First-principles data

crystal	system	theory	remark	zero-point-corrected log10 of the reverse reaction rate in s⁻¹ at 125 °C	zero-point-corrected log10 of the reverse reaction rate in s⁻¹ at 400 °C
V_O near the Al2O3/InP(001) interface (In-terminated InP)	0.1 Å into the amorphous Al2O3 from interface 1, the upper cation-terminated (001) face of InP against Al2O3, total charge +2, reaction: H in the O vacancy + H on a nearby anion → the vacancy + H2	HISS + transition-state theory with a kT/h prefactor	one path at one site in one model; not checked against measurements	1.9	6.6
a regular Si-N bond near the interface of nitrided SiO2 on the polar faces of 4H-SiC	0.3 Å into the amorphous SiO2 from interface 1, the Si face, (0001), of 4H-SiC against nitrided SiO2, total charge 0, reaction: among the atoms of Si-N + HCl, a step that breaks Si-C and Cl-H and forms Si-Cl, Si-C and N-H	r2SCAN+rVV10 + transition-state theory with a kT/h prefactor	one path at one site in one model; a more direct path may be much lower; more than one step, with one saddle converged; not checked against measurements	-9.5	-0.1
SiO2 on Si0.5Ge0.5(001) strained to Si	Si dangling bond (backed by two Si and one Ge, a centre of the Pb family) near the interface, 0.9 Å into the Si0.5Ge0.5 from interface 1, total charge 0, reaction: Si• + H2O → Si-OH + H	HSE06 + transition-state theory with a kT/h prefactor	one path at one site in one model; the bonds that change differ from those named; the released atom ends up bonded, not free; may include a change elsewhere in the stack; not checked against measurements	-0.5	5.2
O vacancy near the interface of SiO2 on the polar faces of GaN	6.1 Å into the amorphous SiO2 from interface 1, the Ga face, (0001), of GaN against SiO2, total charge 0, reaction: Si-Si + a free H atom → Si• + H-Si, or a bridge of H	LC-ωPBE + transition-state theory with a kT/h prefactor	one path at one site in one model; not checked against measurements	-11.5	-1.3
Si DB with three O nearest neighbours near the Si(001)/SiO2 interface (model #4)	3.8 Å into the amorphous SiO2 from interface 1, total charge +1, reaction: Si-H + H on an anion → bare Si + H2	HSE06 + transition-state theory with a kT/h prefactor	one path at one site in one model; the bonds that change differ from those named; this method missed its lab check	2.0	6.7